rev-vdW-DF2 gives SiH₃N(CH₃)₂ adsorbed on the Si-terminated NbSi₂(101̄2) surface pre-covered by 16.9 Nb nm⁻² (simulation cell of 1.53 nm² in the surface plane) (remark: the surface itself rearranges; the layer rearranges into a lower form than its reference; an adsorbed state may be short-lived; it may split as it lands; the layer is metastable) a smallest bond length between N of the adsorbate and Nb of the surface of 2.28 angstrom, a smallest bond length between Si of the adsorbate and Nb of the surface of 2.61 angstrom, a smallest bond length between H of the adsorbate and Nb of the surface of 1.92 angstrom, a carbon–nitrogen bond length in the adsorbate of 1.48 angstrom, a nitrogen–silicon bond length in the adsorbate of 1.86 angstrom and a maximum Si-H bond length within the adsorbate of 1.70 angstrom.